## Os₃Nd₂SrSi₉ in Cm, neutral vacancy on the neodymium sublattice
DFT (r2SCAN) results
remark: 4f moments left out
net moment change per monovacancy (ΔM_vac): 0.00 μB

## Sn₂Ti₅FeO₁₆ in C2/m
r²SCAN+U results
magnetic moment per atom: 0.00 μB/atom

## potassium tetratitanate in P-3c1
DFT (r2SCAN) results
formation energy: -3.06 eV/atom

## MgCaTe₂ in R-3m
r²SCAN+rVV10 results
bulk modulus: 46 GPa

## AlNaGe₂P₄ in Pc
DFT (r2SCAN) results
shear modulus: 27 GPa
Young's modulus: 72 GPa

## T′-praseodymium cuprate(102) surface
r²SCAN+U+rVV10 results
γ_surf: 1.30 J/m²

## GaAsO₃ in P-1
r²SCAN+rVV10 results
shear modulus: 17 GPa
Young's modulus: 41 GPa

## Rh₃Ni₃Ge₂As₂ in Amm2
DFT (r2SCAN) results
formation energy: -0.38 eV/atom